the reaction 2 MoOF4(g) + 3 HCHO(g) → Mo(s) + MoO2F2(g) + 3 CO(g) + 6 HF(g) by RPBE//rev-vdW-DF2 (remark: this method missed its lab check, putting depositions too far uphill) -> electronic reaction energy ΔEr 2.86 eV, free energy change of the reaction at 200 °C, 1 bar of each gas -0.61 eV, free energy change of the reaction at 300 °C, 1 bar of each gas -1.30 eV, free energy change of the reaction at 400 °C, 1 bar of each gas -1.99 eV
reaction Ru(C6H6)(chd)(g) + 1/3 O3(g) → Ru(s) + 2 C6H6(g) + H2O(g), chd: 1,3-cyclohexadiene by r²SCAN+rVV10//rev-vdW-DF2 (remark: this method missed its lab check, putting depositions too far uphill) -> electronic reaction energy ΔEr -3.97 eV, free energy change of the reaction at 200 °C, 1 bar of each gas -5.18 eV, free energy change of the reaction at 300 °C, 1 bar of each gas -5.42 eV, free energy change of the reaction at 400 °C, 1 bar of each gas -5.67 eV
reaction 1/2 [RhCl(CO)2]2(g) + O2(g) → Rh(s) + 2 CO2(g) + 1/2 Cl2(g) by rev-vdW-DF2 (remark: this method missed its lab check, putting depositions too far uphill) -> electronic reaction energy ΔEr -3.93 eV, free energy change of the reaction at 200 °C, 1 bar of each gas -4.35 eV, free energy change of the reaction at 300 °C, 1 bar of each gas -4.44 eV, free energy change of the reaction at 400 °C, 1 bar of each gas -4.53 eV
reaction Ni(iPr-amd)2(g) + 6 SiH2Cl2(g) → NiSi2(s) + 2 CH3CH(CH3)NC(CH3)NC(CH3)CH3(g) + 4 SiHCl3(g) + 5 H2(g), iPr-amd: N,N'-diisopropylacetamidinate by RPBE//rev-vdW-DF2 (remark: this method missed its lab check, putting depositions too far uphill) -> electronic reaction energy ΔEr -0.89 eV, free energy change of the reaction at 200 °C, 1 bar of each gas -3.73 eV, free energy change of the reaction at 300 °C, 1 bar of each gas -4.23 eV, free energy change of the reaction at 400 °C, 1 bar of each gas -4.73 eV
the reaction Ir(C2H4)2Cp(g) + 49/2 H2O2(g) → Ir(s) + 9 CO2(g) + 31 H2O(g) by RPBE//rev-vdW-DF2 (remark: this method missed its lab check, putting depositions too far uphill) -> electronic reaction energy ΔEr -79.06 eV, free energy change of the reaction at 200 °C, 1 bar of each gas -88.80 eV, free energy change of the reaction at 300 °C, 1 bar of each gas -90.73 eV, free energy change of the reaction at 400 °C, 1 bar of each gas -92.61 eV
reaction Mo((CH3)3CN)2(N(CH3)2)2(g) + 4 SiH2I2(g) → MoSi2(s) + 2 CH3C(CH2)CH3(g) + 2 SiI4(g) + 2 CH3NCH2(g) + 6 H2(g) + N2(g) by rev-vdW-DF2 (remark: this method missed its lab check, putting depositions too far uphill) -> electronic reaction energy ΔEr 2.17 eV, free energy change of the reaction at 200 °C, 1 bar of each gas -3.49 eV, free energy change of the reaction at 300 °C, 1 bar of each gas -4.49 eV, free energy change of the reaction at 400 °C, 1 bar of each gas -5.50 eV
net deposition reaction NbI5 (g) + 13⁄4 SiH3N(CH3)2 (g) -> NbSi2 (s) + 5⁄4 SiI4 (g) + 13⁄4 CH3NCH2 (g) + 13⁄2 H2 (g) by rev-vdW-DF2 (remark: this method missed its lab check, putting depositions too far uphill) -> electronic reaction energy ΔEr 2.75 eV, free energy change of the reaction at 200 °C, 1 bar of each gas -1.83 eV, free energy change of the reaction at 300 °C, 1 bar of each gas -2.63 eV, free energy change of the reaction at 400 °C, 1 bar of each gas -3.43 eV
reaction 1/2 [CoCl2]2(g) + 3 SiH3N(CH3)2(g) → CoSi2(s) + 3 CH3NCH2(g) + SiCl2(g) + 6 H2(g) by r²SCAN+rVV10//rev-vdW-DF2 (remark: this method missed its lab check, putting depositions too far uphill) -> electronic reaction energy ΔEr 3.17 eV, free energy change of the reaction at 200 °C, 1 bar of each gas -1.25 eV, free energy change of the reaction at 300 °C, 1 bar of each gas -2.01 eV, free energy change of the reaction at 400 °C, 1 bar of each gas -2.79 eV
reaction 6 Al(N(CH3)2)3(g) + 1/2 [ScBr3]2(g) → Al3Sc(s) + 3 AlBr(g) + 18 CH3NCH2(g) + 9 H2(g) by optB88-vdW//rev-vdW-DF2 (remark: this method missed its lab check, putting depositions too far uphill) -> electronic reaction energy ΔEr 31.31 eV, free energy change of the reaction at 200 °C, 1 bar of each gas 11.12 eV, free energy change of the reaction at 300 °C, 1 bar of each gas 7.60 eV, free energy change of the reaction at 400 °C, 1 bar of each gas 4.06 eV
the reaction WO2Cl2(g) + 5/3 Si3H8(g) → WSi2(s) + SiCl2(g) + 2 SiO(g) + 20/3 H2(g) by r²SCAN+rVV10//rev-vdW-DF2 (remark: this method missed its lab check, putting depositions too far uphill) -> electronic reaction energy ΔEr 2.49 eV, free energy change of the reaction at 200 °C, 1 bar of each gas -1.60 eV, free energy change of the reaction at 300 °C, 1 bar of each gas -2.37 eV, free energy change of the reaction at 400 °C, 1 bar of each gas -3.14 eV
reaction 17 NiSi(s) + Ni(tmeda)Cl2(g) → 9 Ni2Si(s) + 1/2 Si3N4(s) + 6 SiC(s) + 1/2 SiCl4(g) + 8 H2(g), tmeda: tetramethylethylenediamine by optB88-vdW//rev-vdW-DF2 (remark: this method missed its lab check, putting depositions too far uphill) -> electronic reaction energy ΔEr -4.58 eV, free energy change of the reaction at 200 °C, 1 bar of each gas -10.54 eV, free energy change of the reaction at 300 °C, 1 bar of each gas -11.42 eV, free energy change of the reaction at 400 °C, 1 bar of each gas -12.29 eV
reaction Ru(chd)(CO)3(g) + 6 Al(C2H5)3(g) → RuAl6(s) + C6H6(g) + 9 C2H4(g) + 9 C2H6(g) + 3 CO(g) + H2(g), chd: 1,3-cyclohexadiene by r²SCAN+rVV10//rev-vdW-DF2 (remark: this method missed its lab check, putting depositions too far uphill) -> electronic reaction energy ΔEr 2.00 eV, free energy change of the reaction at 200 °C, 1 bar of each gas -8.34 eV, free energy change of the reaction at 300 °C, 1 bar of each gas -10.32 eV, free energy change of the reaction at 400 °C, 1 bar of each gas -12.25 eV
reaction Ti(CH3)2Cp2(g) + 2 SiH3N(CH3)2(g) → TiSi2(s) + 2 CH3NCH2(g) + 6 C2H4(g) by RPBE//rev-vdW-DF2 (remark: this method missed its lab check, putting depositions too far uphill) -> electronic reaction energy ΔEr 2.04 eV, free energy change of the reaction at 200 °C, 1 bar of each gas -1.72 eV, free energy change of the reaction at 300 °C, 1 bar of each gas -2.49 eV, free energy change of the reaction at 400 °C, 1 bar of each gas -3.26 eV
net deposition reaction 4IrF6(g) + 11SiH3CH3(g) = Ir4Si5(s) + 6SiF4(g) + 11H2(g) + 11CH4(g) by RPBE//rev-vdW-DF2 (remark: this method missed its lab check, putting depositions too far uphill) -> electronic reaction energy ΔEr -61.05 eV, free energy change of the reaction at 200 °C, 1 bar of each gas -66.83 eV, free energy change of the reaction at 300 °C, 1 bar of each gas -68.06 eV, free energy change of the reaction at 400 °C, 1 bar of each gas -69.30 eV
reaction 1/2 [CoCl2]2(g) → Co(s) + Cl2(g) by rev-vdW-DF2 (remark: this method missed its lab check, putting depositions too far uphill) -> electronic reaction energy ΔEr 1.00 eV, free energy change of the reaction at 200 °C, 1 bar of each gas 0.86 eV, free energy change of the reaction at 300 °C, 1 bar of each gas 0.83 eV, free energy change of the reaction at 400 °C, 1 bar of each gas 0.81 eV
reaction 2/3 Ru3(CO)12(g) + 3/2 Si2H6(g) → Ru2Si3(s) + 8 CO(g) + 9/2 H2(g) by r²SCAN+rVV10//rev-vdW-DF2 (remark: this method missed its lab check, putting depositions too far uphill) -> electronic reaction energy ΔEr 3.01 eV, free energy change of the reaction at 200 °C, 1 bar of each gas -4.05 eV, free energy change of the reaction at 300 °C, 1 bar of each gas -5.38 eV, free energy change of the reaction at 400 °C, 1 bar of each gas -6.70 eV
reaction Ti(N(CH3)2)3Cp(g) + 2 Al(CH3)2Cl(g) + 15/2 H2(g) → TiAl(s) + Al(CH3)Cl2(g) + 3 HCN(g) + 11 CH4(g) by r²SCAN+rVV10//rev-vdW-DF2 (remark: this method missed its lab check, putting depositions too far uphill) -> electronic reaction energy ΔEr -2.82 eV, free energy change of the reaction at 200 °C, 1 bar of each gas -5.51 eV, free energy change of the reaction at 300 °C, 1 bar of each gas -6.19 eV, free energy change of the reaction at 400 °C, 1 bar of each gas -6.84 eV
reaction 3 RhCp(CO)2(g) + 4 SiH3CH3(g) → Rh3Si4(s) + 19/5 CpH(g) + 6 CO(g) + 81/10 H2(g) by RPBE//rev-vdW-DF2 (remark: this method missed its lab check, putting depositions too far uphill) -> electronic reaction energy ΔEr 3.13 eV, free energy change of the reaction at 200 °C, 1 bar of each gas -3.94 eV, free energy change of the reaction at 300 °C, 1 bar of each gas -5.21 eV, free energy change of the reaction at 400 °C, 1 bar of each gas -6.48 eV